DFT results

crystal & system & theory & remark & insertion energy at the most favorable site (from the gas phase, negative when bound, median across 5 cells) [eV] \\
\hline
SiO$_2$ glass of ordinary density modelled by the bond-switching method & one N2 molecule & PBE0-D3(BJ) on r2SCAN+rVV10 geometries & not checked against measurements; the glass is a bond-switching model & -0.27 \\